{"formula": "ordered HfSe0.5S0.5Te", "case": "2D sheet", "xc": "GGA-PBEsol", "remark": "doubtful: it includes the strain energy of another functional's geometry", "energy of mixing from HfSeTe and HfSTe as such sheets [meV/atom]": -0.838}
{"formula": "ordered HfSe0.25S0.75Te", "case": "2D sheet", "xc": "HSE", "remark": "doubtful: it includes the strain energy of another functional's geometry", "energy of mixing from HfSeTe and HfSTe as such sheets [meV/atom]": -2.482}